When a P dopant on a S site (P_S) in a sheet of ordered GeS0.5Se0.5 (-1.2% in-plane biaxial strain, 12.5% P doping) is calculated with PBE, the height between the outermost atoms is 2.718 Å, the mean distance from the doped site to its 3 nearest neighbours is 2.470 Å and the change in area per atom is 0.000 %.

When a neutral Se vacancy in a sheet of TiSe2 (36-atom cell) is calculated with PBE, the height between the outermost atoms is 3.300 Å, the mean outward shift of the defect site's first shell of neighbours is 0.398 Å and the largest shift of a host atom is 0.400 Å.

We ran r²SCAN on a neutral Si-on-P antisite defect (Si_P) (site 1 of 3) in a sheet of SiP (36-atom simulation cell) and found that its height between the outermost atoms is 4.704 Å, its mean outward shift of the defect site's first shell of neighbours is 0.085 Å and its largest shift of a host atom is 0.129 Å.

When a neutral Te-on-Se antisite defect (Te_Se) (3-fold site) in a sheet of ordered Bi2Te1.5Se1.5 (20-atom simulation cell) is calculated with PBE, the height between the outermost atoms is 7.571 Å, the mean outward shift of the defect site's first shell of neighbours is 0.020 Å and the largest shift of a host atom is 0.032 Å.

We ran PBEsol on a neutral Sn-on-S antisite defect (Sn_S) in a sheet of HfSnS2Se2 (36-atom simulation cell) and found that its height between the outermost atoms is 4.260 Å, its mean outward shift of the defect site's first shell of neighbours is -0.016 Å and its largest shift of a host atom is 0.923 Å.

When a neutral missing S atom (v_S) (next to 2 Hf and 1 Nb) in a sheet of HfNbS4 (biaxial strain ε∥ = +1%, cell size 36 atoms) is calculated with PBEsol, the height between the outermost atoms is 3.245 Å, the mean outward shift of the defect site's first shell of neighbours is 0.391 Å and the largest shift of a host atom is 0.487 Å.

We ran PBE on Cu substituting for Zn in a sheet of MgZnCl4 (25% Cu) and found that its height between the outermost atoms is 3.062 Å, its mean distance from the doped site to its 6 nearest neighbours is 2.494 Å and its change in area per atom is 0.221 %.

When Ge substituting for Sc (3-fold site) in a sheet of Sc2SeTe2 (12.5% Ge) is calculated with PBEsol, the height between the outermost atoms is 6.750 Å, the mean distance from the doped site to its 3 nearest neighbours is 2.553 Å and the change in area per atom is -1.470 %.

We ran PBEsol on an I dopant on a Te site (I_Te) (6-fold site) in a sheet of SnBi2Te4 (doped with 6.25% iodine) and found that its height between the outermost atoms is 11.20 Å, its mean distance from the doped site to its 6 nearest neighbours is 3.300 Å and its change in area per atom is 1.691 %.

When a neutral missing Ga atom (v_Ga) in a sheet of ordered In0.5Ga0.5Se0.5Te0.5 (36-atom simulation cell) is calculated with PBEsol, the height between the outermost atoms is 5.436 Å, the mean outward shift of the defect site's first shell of neighbours is -0.561 Å and the largest shift of a host atom is 1.808 Å.

When a freestanding sheet of CdCl2 (space group P-4m2) (2-layer) is calculated with PBE+D3(BJ) (remark: doubtful), the height between the outermost atoms is 8.375 Å and the mean spacing of the layers is 5.382 Å.

We ran r²SCAN on a neutral missing Ga atom (v_Ga) in a sheet of NiGa2S4 (28-atom simulation cell) and found that its height between the outermost atoms is 8.726 Å, its mean outward shift of the defect site's first shell of neighbours is -0.218 Å and its largest shift of a host atom is 0.340 Å.

When a neutral missing Te atom (v_Te) in a sheet of WSeTe (36-atom simulation cell) is calculated with PBE, the height between the outermost atoms is 3.748 Å, the mean outward shift of the defect site's first shell of neighbours is -0.100 Å and the largest shift of a host atom is 0.221 Å.

We ran PBEsol on a neutral missing Te atom (v_Te) (next to 3 Bi, 1 In and 2 Sb) in a sheet of Bi2InSbTe6 (20-atom simulation cell) and found that its height between the outermost atoms is 7.330 Å, its mean outward shift of the defect site's first shell of neighbours is -0.116 Å and its largest shift of a host atom is 0.401 Å.

When a neutral S-on-Mo antisite defect (S_Mo) in a sheet of MoS2 (biaxial strain ε∥ = +1.5%, cell size 36 atoms) is calculated with LDA, the height between the outermost atoms is 3.092 Å, the mean outward shift of the defect site's first shell of neighbours is 0.064 Å and the largest shift of a host atom is 0.106 Å.

We ran PBE on a neutral missing S atom (v_S) (site 4 of 5) in a sheet of Hf3S5Te (27-atom simulation cell) and found that its height between the outermost atoms is 3.524 Å, its mean outward shift of the defect site's first shell of neighbours is 0.324 Å and its largest shift of a host atom is 0.336 Å.